Simulation summary

According to r²SCAN, InAlP₂(P-4m2):Ge_P 3.12%, 6.8×10²⁰ cm⁻³ (ordered alloy, periodic array of neutral dopants, at the undoped r2SCAN lattice, site symmetry mm2) (remark: not checked against measurements) has an average Ge nearest-neighbor distance of 2.540 Å, a smallest interatomic separation between Ge and its nearest neighbors (NN) of 2.439 Å, a largest distance from Ge to a nearest neighbor of 2.640 Å, an off-centre displacement of germanium of 0.12 Å, a total magnetic moment per dopant of 0.99 μ_B and a mean bond distance between the atom to be replaced and its first neighbours in the perfect host crystal of 2.463 Å.